Computed values

| compound | space group | system | theory | work function [eV] |
|---|---|---|---|---|
| Ni1 Pt8 | I4/mmm | (211)-oriented surface | r2SCAN meta-GGA | 5.16 |
| Fe3Rh | P4/mmm | (211) surface | r2SCAN meta-GGA | 4.15 |
| Au2 Cd1 La2 | P4/mbm | (201)-oriented surface | r2SCAN meta-GGA | 3.06 |
| Au2 Ga2 Zn1 | P6_3/mmc | (0001)-oriented surface | r2SCAN meta-GGA | 4.00 |
| Li2Pt | P6/mmm | (11-20) surface | r2SCAN meta-GGA | 3.08 |
| N1 Sb1 Ti3 | Imma | (011)-oriented surface | r2SCAN meta-GGA | 4.19 |
| Ce1 N1 | Fm-3m | (210)-oriented surface | DFT-LDA | 2.22 |
| Nb3GaSi | Cmmm | (221) surface | r2SCAN meta-GGA | 4.48 |
| Ti1 V5 | P-1 | (-111)-oriented surface | DFT (PBEsol) | 4.82 |
| N5 O1 Ti6 | C2/m | (131)-oriented surface | r2SCAN meta-GGA | 2.58 |
| MgZr3O | Cmcm | (130) surface | r2SCAN meta-GGA | 3.61 |
| δ-FeAl3Si2 | Pbcn | (100)-oriented surface, spin polarization neglected | DFT (PBEsol) | 4.60 |